Calculated properties

Within r²SCAN+U, O$_{6}$SrTaU in No. 163 is found to have a nearest neighbours (Ta–O) of 2.00 Å, a nearest neighbours (U–O) of 2.15 Å and a nearest neighbours (Sr–O) of 2.57 Å. Within r²SCAN+rVV10, CeLi$_{2}$Te$_{4}$Th in No. 10 is found to have a states at the Fermi level per eV per atom of its element (Ce 5d) of 0.71, a states at the Fermi level per eV per atom of its element (Ce 4f) of 1.49, a states at the Fermi level per eV per atom of its element (Th 6d) of 1.41, a states at the Fermi level per eV per atom of its element (Th 5f) of 0.27, a states at the Fermi level per eV per atom of its element (Te 5s) of 0.003 and a states at the Fermi level per eV per atom of its element (Te 5p) of 0.077. Within r²SCAN, Bi$_{2}$GeO$_{5}$ in No. 62 is found to have an electrons per atom (filled shells, Ge 4p) of 1.0, a band centre from the valence band top (filled shells, Ge 4p) of -4.66 eV, an electrons per atom (filled shells, O 2p) of 5.0 and a band centre from the valence band top (filled shells, O 2p) of -2.89 eV. MgRhPtIn in F-43m was studied in r²SCAN, where its interband ε2 (3 eV) equals 12 and its interband ε2 (5 eV) equals 6.4. Within r²SCAN+rVV10, the 119Sn Mössbauer spectrum of K2SrSnTe4 in I-42m is found to have an isomer shift against CaSnO3 or SnO2 (Sn) of 1.78 mm/s, a quadrupole splitting (Sn) of 0.02 mm/s, a field gradient Vzz (Sn) of -0.20 ×10²¹ V/m² and a field gradient's asymmetry (Sn) of 0.00. Within r²SCAN, B$_{4}$Cr$_{2}$Mo in No. 71 is found to have an interband ε2 (3 eV) of 16 and an interband ε2 (5 eV) of 11. Ga$_{5}$Mg$_{2}$Zn in No. 55 was studied in r²SCAN, where its width of hyperbolic range equals 0.00 eV and its mean interband ε2 from 800 to 2500 nm equals 80. CuMnTi$_{2}$ in No. 123 was studied in r²SCAN, where its nearest neighbours (Ti–Mn) equals 2.55 Å and its nearest neighbours (Ti–Cu) equals 2.66 Å.